compound	symmetry	system	method	calculated band gap [eV]
CdHgSSe	No. 156	(11$\bar{2}$0) facet, 10.6-Å-thick slab	BEEF-vdW	1.04
Pt$_{2}$Cu	No. 166	-	PBEsol	0.00
RhCo	-	slab cut parallel to the (110) plane, approx. thickness: 9 Å, orientation: {100} (parent cubic basis), substitution: Ni for outermost Co	HISS	0.00
SrIn$_{2}$I$_{4}$	No. 12	(100) facet, 18.2-Å-thick slab	HSE06	3.11
CaNi$_{2}$In$_{2}$	No. 139	-	PBEsol+DMFT	0.00
ZrNiCuAl	No. 187	-	HSE06	0.00
Nb$_{3}$W$_{3}$PtAl	No. 146	-	N12-SX	0.00
LaPbO$_{2}$Cl	No. 11	(001) facet, 15.8-Å-thick slab	HSE12	4.35
Ba$_{2}$La$_{2}$Si$_{3}$Ge	No. 8	-	HSE06	0.00
Fr$_{2}$HgF$_{2}$Cl$_{2}$	No. 139	(100) facet, 9.9-Å-thick slab	r²SCAN	2.84
HfZrB$_{4}$	No. 191	(11$\bar{2}$0) facet, 7.9-Å-thick slab	HSE06	0.00
Be$_{4}$B (tetraberyllium boride)	No. 129	(100) facet, 8.3-Å-thick slab	HSE06	0.00
BeZn$_{4}$Se$_{3}$Te$_{2}$	No. 44	(100) facet, 4.0-Å-thick slab	PBEsol	2.09
Ba$_{2}$MgBi$_{2}$	No. 36	(110) facet, 9.6-Å-thick slab	HSE06	0.96
YScTe	No. 129	(100) facet, 10.5-Å-thick slab	PBEsol	0.00
Pt3AgCu8	-	(001) film, about 13 Å thick ({111} on the underlying cubic axes), with Ni for the outermost Cu	HISS	0.00